Calculated properties

| Formula | Space group | Case | Theory | Remark | Result |
|---|---|---|---|---|---|
| a-InGaZnO (In:Ga:Zn = 5:1:3) | - | Ga atom (bonded to 4 O; 2.64 Å from the defect) at interstitial H (charge -1; as H on metal; nearest metals In at 1.8 Å, Ga at 2.0 Å, Ga at 2.6 Å, Zn at 2.8 Å and In at 3.4 Å) | r2SCAN | such values missed their lab check; a learned potential made the glass; usually not the lowest form at this charge | gallium-71 quadrupolar coupling C_Q -11.1 MHz; asymmetry parameter η of the electric field gradient tensor 0.21 |
| monoclinic (P21/c) Hf0.5Zr0.5O2 with Al on 12.5% of the cation sites, Ce on 6.25% of the cation sites and compensating vacancies on 3.12% of the O sites | - | stress-free, one quasi-random Hf13Zr13Al4Ce2O62 cell | HSE06 | not checked against measurements | shortest pseudocubic lattice parameter 5.115 angstrom; pseudocubic lattice parameter bpc, with apc ≤ bpc ≤ cpc 5.139 angstrom; length of the longest pseudocubic cell edge 5.309 angstrom |
| GeO2 (amorphous) | - | reaction Ge-O + HF → Ge-F + H-O of one molecule with one Ge-O bond, at one 1.76 Å bond picked as typical, with the attacked Ge bonded to O at 1.74, O at 1.76, O at 1.76 and O at 1.77 Å, and the leaving O to 2 Ge at an angle of 126° to the bond | transition-state theory on r2SCAN+rVV10 | not checked against measurements; a learned potential made the glass; the attacked bond doesn't fully break; no tunnelling or back reaction | log10 of the pre-exponential factor in s⁻¹ at 900 °C, including the zero-point contribution 12.4 |
| cubic Ir | Fm-3m, #225 | suspended (111)-oriented film, 0.67 nm in thickness,, 3 atomic layers thick, top surface covered by an ordered oxygen overlayer at 7.8 atoms nm⁻², T = 300 K, current ∥ [1-21] | PBEsol on rescaled r2SCAN geometries | not checked against measurements; functionals differ widely on its moments | width-normalized ballistic conductance at ΔEF = -0.2 eV 13.1 G₀/nm; width-normalized ballistic conductance at ΔEF = -0.1 eV 13.1 G₀/nm; width-normalized ballistic conductance at ΔEF = +0.1 eV 14.5 G₀/nm; width-normalized ballistic conductance at ΔEF = +0.2 eV 12.1 G₀/nm |
| monoclinic B4C | Cm, #8 | Cl dopant on a C site, at the 2a Wyckoff position with 4 B nearest neighbours, average distance 1.56 Å | r2SCAN with HSE06 band edges | the carriers may be the host's own; the host's gap may be too narrow | transition level ε(0/2-) measured from the VBM 3.14 eV; transition level ε(0/2-) measured down from the CBM 0.66 eV |
| gas-phase reaction Te(NHtBu)2 → Te(NHtBu) + NHtBu | - | - | a collision-limit estimate on ωB97M(2)//PBE0-D3(BJ) | not checked against measurements | log₁₀ of the upper-bound high-pressure-limit rate coefficient in s⁻¹ at 200 °C -2.7; log₁₀ of the upper-bound high-pressure-limit rate coefficient in s⁻¹ at 300 °C 1.5; log₁₀ of the upper-bound high-pressure-limit rate coefficient in s⁻¹ at 400 °C 4.4 |
| a-SiO2 (4.1 OH/nm²) | - | band of the rock of CH3 bonded to N (mixed with the rock of CH3 bonded to C; the lower in wavenumber of 2 such; 4 modes per cell) at the reacting site after the step O-H* + O-Hf(NEtMe)3* → (O)2Hf(NEtMe)2* + HNEtMe (earlier: Hf(NEtMe)4 binds at O-H and loses NEtMe as HNEtMe), 1.5 nm² surface cell | PBEsol | not checked against measurements; one small patch, and a learned potential made the glass; the product may have lower forms | IIR per cell (E ⊥ surface) 2.2 km/mol |
| reaction Ru(Me-amd)2(CO)2* → Ru(Me-amd)2(CO)* + CO* on Ru(10-15) | - | Me-amd: N,N'-dimethylacetamidinate | RPBE//rev-vdW-DF2 | DFT didn't follow the whole path | barrier height from the adsorbed reactant to the transition state 0.49 eV; TS energy vs. gas-phase reactant -1.39 eV |
| gas-phase reaction CoCp(CO)(NCMe) → CoCp(NCMe) + CO | - | NCMe: acetonitrile | PBE0-D3(BJ) | a ground state's spin is unsure | d(Co-C) to the leaving ligand in the reactant 1.718 angstrom; total Wiberg-Mayer bond order to the leaving ligand 1.06; relaxed force constant of the breaking bond 350 N/m; sum of Bader atomic charges over the leaving ligand in the reactant -0.26 e; De to unrelaxed fragments 143 kJ mol⁻¹ |
| the aqueous conversion of [MoO3(C6H4NO2)(H2O)]⁻ (octahedral, singlet, ligand bound by 1 carboxyl O and 1 ring N) to [MoO3(C6H4NO2)]⁻ (trigonal bipyramidal, singlet, ligand bound by 1 carboxyl O and 1 ring N) | - | balanced by liquid water; ligand, in any protonation state: picolinate | ωB97M-V/SMD//B3LYP-D4 with 12 explicit outer waters and a learned potential's vibrations | not checked against measurements; unsure by about 10 kJ/mol | standard Gibbs energy difference (products − reactants) at 25 °C 8.0 kJ mol⁻¹ |
| NH3 + O → NH2 + OH reaction with all species adsorbed on Co/Si-terminated CoSi(100) | - | - | RPBE//rev-vdW-DF2 | a lower minimum lies just before the saddle | activation energy relative to the separately adsorbed reactants 0.66 eV |
| Mo(110) (clean surface) | - | MoCl5 adsorbed on a full inhibitor layer of 1,3-dimethylimidazol-2-ylidene (bound by IMe → C5H7N2* + ½ H2; 2.6 per nm²), surface cell area 1.54 nm² | transition-state theory on optB88-vdW//r2SCAN+rVV10 | not checked against measurements; with estimated vibrations | Arrhenius activation energy Ea,des for desorption of the intact molecule, T = 400 °C 2.88 eV; log10 of the molecular desorption rate constant in s⁻¹ at 250 °C -9.8; log10 of the molecular desorption rate constant in s⁻¹ at 400 °C -3.5; log10 of the molecular desorption rate constant in s⁻¹ at 550 °C 0.4 |
| monoclinic InGaZnO4 | P2/m, #10 | S dopant on an O site, cation-ordered structure, lowest-energy configuration for each charge state | DD-r2SCAN | not checked against measurements | algebraically smallest eigenvalue of Pij, the elastic dipole tensor, in the 0 charge state (positive if the crystal expands) 12.8 eV; second-largest principal component of the elastic dipole tensor for charge state 0 (positive if the defect expands the lattice) 13.3 eV; P1 in the 0 charge state (elastic dipole principal values ordered P1 ≥ P2 ≥ P3, positive for dilatation of the crystal) 20.1 eV |
| H_i in the interfacial region of HfO2 on Si(001) | - | 3.7 Å on the Si side of interface 1, the top Si(001) face under HfO2, coordinated by 2 Si at charge +1 and by 1 Si at charge -1 | HSE06 | one site in one model; a metastable level; this method missed its lab check | unrelaxed charge transition level (+1 → 0, initial-state geometry) with respect to the valence band top of Si 0.97 eV; energy gained by relaxing the defect in charge state 0 from the geometry of charge state +1 0.15 eV; unrelaxed charge transition level (0 → +1, initial-state geometry) with respect to the valence band top of Si 0.67 eV; energy gained by relaxing the defect in charge state +1 from the geometry of charge state 0 0.15 eV; total mass-weighted displacement, +1/0 1.7 amu^½ Å |
| a (001) superlattice of rutile TiO2 and HfO2 | - | 3 and 3 cation planes in turn, stress-free, space group Amm2, the ideal rutile cell's axes a ≤ b | LDA | not checked against measurements; functionals give different space groups; the cell is polar, so this may be a frozen ferroelectric's response; undoped rutile TiO2 comes out much too soft | point-charge polarization with formal ionic charges 5.3 μC/cm² |
| amorphous In-Zn oxide (In:Zn = 1:3) | - | - | HSE06 | a learned potential made the glass | In-projected weight of the lowest unoccupied molecular orbital (LUMO) 18 %; Zn-projected weight of the lowest unoccupied molecular orbital (LUMO) 36 %; O-projected weight of the lowest unoccupied molecular orbital (LUMO) 46 % |
| CO⁺ formation by elimination of neutral FeI(CO) from gas-phase FeI(CO)2⁺ | - | - | ωB97M-V//ωB97X-D3(BJ) | not checked against measurements | D(0 K) 7.23 eV |
| Hf0.5Zr0.5O2 in the tetragonal P42/nmc structure with Ga replacing 6.25% of the cations, charge-balanced by vacancies on 1.56% of the O sites | - | polar-phase (111) in-plane lattice, ε∥ = -1%, this phase in its lowest-energy epitaxial orientation, single quasirandom Hf15Zr15Ga2O63 supercell | r2SCAN+rVV10 | the tetragonal cell is distorted, and is tetragonal only on average | Ga effective coordination number 4.1; average length of bonds to Ga 1.897 angstrom; Hf effective coordination number 6.4; average length of bonds to Hf 2.123 angstrom; Zr effective coordination number 6.5; average length of bonds to Zr 2.144 angstrom |
| zinc-blende CdS | F-43m, #216 | Ru interstitial | HSE06 | a lower state may be missing; this method missed its lab check on levels | emission FWHM at room temperature for electron capture in charge state +2 0.36 eV |
| bare NiAl(110) surface | - | C atom (bonded to 3 H and N; one of 3 alike) of intact adsorbed AlH3(NMe3), surface coverage 1.08 nm⁻² | r2SCAN ΔSCF on r2SCAN+rVV10 geometries | not checked against measurements; the hole is probably overscreened in this small cell; a charge-transfer final state, so the main line may lie higher | core-level C 1s binding-energy shift (relative to C bonded to 3 H and N in gaseous AlH3(NMe3), after adding the adsorbate-free surface's work function) -0.08 eV; final-state (screening) part of the C 1s shift (relative to C bonded to 3 H and N in gaseous AlH3(NMe3), after adding the adsorbate-free surface's work function) -1.43 eV |
| a-InGaZnO (In:Ga:Zn = 3:1:2) | - | In atom (bonded to 5 O; 3.30 Å from the defect) at an O vacancy holding two H (charge 0; as two H on metals; the missing O was bonded to 4 In; nearest metals In at 1.9 Å, In at 2.2 Å, In at 2.4 Å, In at 2.4 Å and Ga at 3.4 Å) | r2SCAN | not checked against measurements; a learned potential made the glass; with the core hole its sign may differ | initial-state contribution to the In 1s binding energy shift from the average over In atoms in the defect-free film 0.01 eV; ΔEB(In 1s, initial state) with respect to the same site in the defect-free cell -0.19 eV |
| polar orthorhombic (Pca21) ZrO2 | - | (011) film at +1% biaxial strain | LDA | not checked against measurements | tr(ε^S)/3 (static, relative) 25.4; out-of-plane static dielectric constant at fixed strain 26.9; mean high-frequency relative permittivity 5.50; εaa(0) at fixed strain, a being the long axis 22.1; strain-clamped static dielectric constant εbb 27.6; low-frequency dielectric constant along [001], the polar axis, at constant strain 26.6 |
| amorphous In-Zn oxide (In:Zn = 1:2) | - | O atom (bonded to 1 In and 2 Zn; to 2 In and 2 Zn without the defect; 2.56 Å from the defect) at an O vacancy holding two H (charge 0; as two H on metals; the missing O was bonded to 4 In; nearest metals In at 2.3 Å, In at 2.6 Å, In at 2.6 Å, In at 2.8 Å and Zn at 3.0 Å) | r2SCAN | such values missed their lab check; a learned potential made the glass | nuclear quadrupole coupling constant C_Q of ¹⁷O 4.44 MHz; asymmetry parameter η of the electric field gradient tensor 0.85 |
| Si(110), with one F on each top Si atom | - | etch step (*Si)(*SiF)SiF2 + H(g) → (*Si)SiHF2 + *SiF• (H• breaking the Si-Si chain bond; once the site has reacted with 1 F2), 1.25 nm² cell | HSE06-D3(BJ)//r2SCAN+rVV10 | not checked against measurements | reaction energy ΔEr (product relative to isolated reactants) -1.26 eV |